Calculations on dilute Sb in Cu (300 °C, +0.4 GPa) with PBEsol barriers and modes in the five-frequency model (remark: positive pressure is hydrostatic tension) yield a log10 of the solute's D in cm²/s of -16.95.
Calculations on Sn in Cu at 390 °C and −0.3 GPa with PBEsol barriers and modes in the five-frequency model (remark: positive pressure is hydrostatic tension) yield a log10 of the solute's D in cm²/s of -15.70.
Calculations on dilute Tl in Ag (370 °C, +0.9 GPa) with PBEsol barriers and modes in the five-frequency model (remark: positive pressure is hydrostatic tension) yield a log10 of the solute's D in cm²/s of -13.87.
With PBEsol barriers and modes in the five-frequency model, we obtain for Tl in Cu at 500 °C and −0.5 GPa (remark: positive pressure is hydrostatic tension) a log10 of the solute's D in cm²/s of -13.78.
Calculations on Sb in Ag at 390 °C and −1 GPa with PBEsol barriers and modes in the five-frequency model (remark: positive pressure is hydrostatic tension) yield a log10 of the solute's D in cm²/s of -14.45.